Calculated properties

Q: What does r2SCAN+SOC give for Pt4MgGa5 in Cm (remark: doubtful: it includes the strain energy of another functional's geometry)?
A: The excess enthalpy over a mechanical mixture of P-3m1 Pt2Mg3 and P-3m1 Pt2Ga3 is -45.27 meV per atom.